DFT results

the gas-phase reaction SiCl3OCH(CH2N(CH3)2)(CH3) → CH3N(CH3)CH2C(CH3)O + SiHCl3 was studied in rev-vdW-DF2//PBE0-D3(BJ) (remark: the same calculation in ωB97M-V missed its lab check on main-group barriers), where its activation enthalpy at 298 K (one step) equals 221.8 kJ/mol.
Within PBE0-D3(BJ)//ωB97X-D3(BJ), the gas-phase reaction Al(CH3CH(CH3)O)(CH3)2 + Si(NH2)4 → Al(CH3CH(CH3)O)(CH3)(NH2) + Si(CH3)(NH2)3 (second reactant: a molecular model of an amino group; surface modeled: silicon nitride) (remark: not checked against measurements; another of the model's groups binds in the highest saddle, which may lie too low) is found to have an activation enthalpy at 298 K (from separated reactants, singlet path) of 21.8 kJ/mol.
the gas-phase reaction Lu(OEt)3 → Lu(OH)(OEt)2 + C2H4 was studied in ωB97M(2)//PBE0-D3(BJ) (remark: not checked against measurements), where its activation enthalpy at 298 K (one step) equals 277.1 kJ/mol.
the gas-phase reaction B(OiPr)3 → B(OH)(OiPr)2 + propene was studied in CCSD(T)//PBE0-D3(BJ) (remark: not checked against measurements), where its activation enthalpy at 298 K (one step) equals 266.3 kJ/mol.
Within r2SCAN-D4//PBE0-D3(BJ), the gas-phase reaction BH3 + H2S → BH2(SH) + H2 (remark: not checked against measurements; the barrier from the reactants' complex may be much higher) is found to have an activation enthalpy at 298 K (one step, from separated reactants) of -15.1 kJ/mol.
Within PW6B95-D3(BJ)//ωB97X-D3(BJ), the gas-phase conversion of Al(CH3)3 to Al(SiH3)(CH3)2 via silylation by SiH4 with release of CH4 (remark: not checked against measurements) is found to have an activation enthalpy at 298 K (from separated reactants, singlet path) of 119.9 kJ/mol.
Within ωB97M-V//PBE0-D3(BJ), the gas-phase reaction Y(MeCp)3 + H2O → Y(MeCp)2(OH) + MeCpH (remark: not checked against measurements; the saddle lies below the separated products; the barrier from the reactants' complex may be much higher) is found to have an activation enthalpy at 298 K (one step, from separated reactants) of 10.3 kJ/mol, a Gibbs energy of activation at 298 K and 1 bar (one step, from separated reactants) of 51 kJ/mol, a Gibbs energy of activation at 500 K and 1 bar (one step, from separated reactants) of 80 kJ/mol and a Gibbs energy of activation at 700 K and 1 bar (one step, from separated reactants) of 109 kJ/mol.
Within ωB97M-V//PBE0-D3(BJ), the gas-phase reaction Ta(N(CH3)2)5 → TaH(N(CH3)2)4 + CH3NCH2 (remark: this method missed its lab check on main-group barriers; the saddle lies below the separated products) is found to have an activation enthalpy at 298 K (one step) of 152.0 kJ/mol.
the gas-phase conversion of SiHCl3 to SiHCl2OOH via protonolysis by H2O2 with release of HCl was studied in CCSD(T)//ωB97X-D3(BJ) (remark: the same calculation in ωB97M-V missed its lab check on activation energies), where its activation enthalpy at 298 K (from separated reactants, singlet path) equals 87.6 kJ/mol.
the gas-phase abstraction Rh(cod)Cp + CH3 → Rh(cyclo[CH2CH2CHCHCH2CHCHCH])Cp + CH4 (cod: 1,5-cyclooctadiene) was studied in ωB97M-V//ωB97X-D3(BJ) (remark: this method missed its lab check on activation energies), where its activation enthalpy at 298 K (from separated reactants, doublet path) equals 34.9 kJ/mol.
the gas-phase reaction Sn(iPr)(NMe2)3 + H2O → Sn(NMe2)3(OH) + C3H8 was studied in ωB97M-V//PBE0-D3(BJ) (remark: not checked against measurements; the barrier from the reactants' complex may be much higher), where its activation enthalpy at 298 K (one step, from separated reactants) equals 140.8 kJ/mol, its Gibbs energy of activation at 298 K and 1 bar (one step, from separated reactants) equals 186 kJ/mol, its Gibbs energy of activation at 500 K and 1 bar (one step, from separated reactants) equals 216 kJ/mol and its Gibbs energy of activation at 700 K and 1 bar (one step, from separated reactants) equals 246 kJ/mol.
Within r2SCAN-D4//PBE0-D3(BJ), the gas-phase reaction Zn(tBu)Cl → ZnHCl + Me2C=CH2 (remark: not checked against measurements) is found to have an activation enthalpy at 298 K (one step) of 207.2 kJ/mol.
the gas-phase reaction RuO4 + HOSiH2OSiH2OH → RuO3(OSiH2OSiH2OH)(OH) (path: proton relay through the neighboring OH; second reactant: a molecular model of a pair of neighbouring silanols; surface modeled: silica) was studied in PBE0-D3(BJ)//ωB97X-D3(BJ) (remark: not checked against measurements; the direct proton transfer may be lower), where its activation enthalpy at 298 K (from separated reactants, singlet path) equals 113.1 kJ/mol.
Within PBE0-D3(BJ)//ωB97X-D3(BJ), the gas-phase oxidative addition Pt(CH3)2(cod) + SiH2Cl2 → PtH(SiHCl2)(CH3)2(cod) (cod: 1,5-cyclooctadiene) (remark: the same calculation in ωB97M-V missed its lab check on activation energies) is found to have an activation enthalpy at 298 K (from separated reactants, singlet path) of 37.3 kJ/mol.
Within r2SCAN-D4//ωB97X-D3(BJ), the gas-phase reaction Ru(C2H5)Cp(CO) + Si(CH3)(OSiH3)3 → Ru(Si(OSiH3)3)(C2H5)(CH3)Cp(CO) (second reactant: a molecular model of a methyl; surface modeled: a low-k organosilicate) (remark: not checked against measurements; another of the model's groups binds in the highest saddle, which may lie too low; part of the path wasn't followed, so the barrier may be higher) is found to have an activation enthalpy at 298 K (from separated reactants, singlet path) of 63.9 kJ/mol.
the gas-phase conversion of InCl3 to In(SiH3)Cl2 via silylation by Si2H6 with release of SiH3Cl was studied in PBE0-D3(BJ)//ωB97X-D3(BJ) (remark: not checked against measurements), where its activation enthalpy at 298 K (from separated reactants, singlet path) equals 91.7 kJ/mol.